Calculations on an O atom (bonded to 4 Zn; 3.47 Å from the defect) at an O vacancy (charge +2; the missing O was bonded to 1 In and 3 Zn; nearest metals Zn at 1.7 Å, Zn at 1.9 Å, Zn at 2.5 Å, In at 2.7 Å and Zn at 3.3 Å) in amorphous In-Zn mixed oxide with a molar In-to-Zn ratio of 1:5 with LAK on r2SCAN geometries (remark: such values missed their lab check; a learned potential made the glass; includes a lasting rearrangement of the glass) yield a ¹⁷O quadrupolar coupling constant C_Q of 2.78 MHz.
Calculations on an O atom (bonded to 3 In and 1 Ga; 3.11 Å from the defect) at an O vacancy (charge 0; the missing O was bonded to 2 In and 1 Ga; nearest metals In at 1.6 Å, Ga at 1.6 Å, In at 2.3 Å, In at 3.2 Å and Ga at 3.5 Å) in amorphous In-Ga mixed oxide with a molar In-to-Ga ratio of 3:1 with r2SCAN meta-GGA (remark: such values missed their lab check; a learned potential made the glass) yield a ¹⁷O quadrupolar coupling constant C_Q of 3.10 MHz and a η_Q of 0.30.